Simulation summary

[DFT-r2SCAN] ThPaPt4 intermetallic (space group I4mm, tetragonal): formation enthalpy = -1.25 eV atom⁻¹
[DFT-r2SCAN] NaBa4Zn2Ga3Bi (space group P-6m2, hexagonal): formation enthalpy = -0.53 eV atom⁻¹
[DFT-HSE06] SeOF2 (space group Pca21): theoretical band gap = 5.63 eV
[r²SCAN, of the electrons alone] CsSnBr3 (cesium tin bromide) (space group P4/mbm, tetragonal): birefringence Δn = 0.175, real part of the refractive index = 2.434
[DFT-PBE] Tc2PdAl2 (space group I4/mmm): net magnetization = 0.00 μ_B/atom
[r²SCAN, from the optical spectrum] Sr3Pd3CdAs4 (strontium palladium cadmium arsenide) (space group Pmmm, orthorhombic): plasma frequency of the conduction electrons = 3.50 eV
[r²SCAN+rVV10] Mg5Zn3Ta4O18 (space group P3), no spin: volume per atom = 10.7 Å^3/atom
[the learned potential PET-MAD (on structures that it relaxed and DFT didn't)] Li6Mg3N4 (lithium magnesium nitride) (space group P3m1, trigonal), ion: Li, by: vacancy: vacancy-mediated Li migration barrier (MLIP) = 0.73 eV
[DFT-HSE06] LiBa2AgAs2 (lithium barium silver arsenide) (space group P-6m2, hexagonal): theoretical band gap = 1.08 eV
[r²SCAN+rVV10] LiAs3O4Cl2 (space group Cc, monoclinic): net magnetization = 0.00 μ_B/atom
[DFT-r2SCAN] CaAl2ThO6 (space group Pmn21): formation enthalpy = -3.56 eV atom⁻¹
[r²SCAN+rVV10] Zn2P2Se6 (space group R-3): VB1–VB2 splitting at the VBM = 0.68 eV, minimum energy separation to the next conduction band for states near the CBM = 0.80 eV, minimum splitting between the top two valence bands near the VBM = 0.39 eV, splitting between the spin-up and spin-down conduction band minima = 0.00 eV, magnitude of the exchange splitting of the valence band edge = 0.00 eV, average in-plane mh* = 0.46 m0